We ran r2SCAN on Li2LuCu2Si2 in R-3m and found that its net magnetic moment is 0.00 μB per atom.

When ThTl in No. 225 is calculated with r2SCAN, the net magnetic moment is 0.00 μB per atom.

We ran PET-OMAD, anharmonic (SCPH), static frequency at 300 K, on a structure that the potential relaxed and DFT didn't on BaSrPd in No. 198 (temperature: 300) and found that its static frequency of the lowest optical mode at Γ at 300 K by SCPH in a learned potential is -17 cm⁻¹.

We ran anisotropic Eliashberg theory in PBEsol on ThSn2 in No. 63 and found that its superconducting temperature by anisotropic Eliashberg theory is 0.0 K.

We ran r2SCAN on InSb2Te in No. 166 and found that its plasmonic quality −ε1/ε2 at 350 nm is 0.09, its reflectance at 350 nm is 54 %, its transmittance of daylight through a film 10 nm thick is 29 % and its contrast of the reflectance between polarisations at 350 nm is 6 points.

When Li5TiP3 in No. 44 is calculated with an independent-particle absorption spectrum (r2SCAN+rVV10, shifted to HSE06's gap), the electronic permittivity by independent particles is 7.61, the long-wave birefringence by independent particles is 0.204, the long-wave refractive index by independent particles is 2.76, the spread of the onset of absorption between polarisations is 0.13 eV and the computed height of the onset of absorption above the band gap is 0.48 eV.

When Ni3Ga4Si3 in Im-3m is calculated with r2SCAN, the formation energy is -0.11 eV per atom.

We ran r2SCAN on CsLuMgS3 in No. 63 and found that its formation energy is -1.93 eV per atom.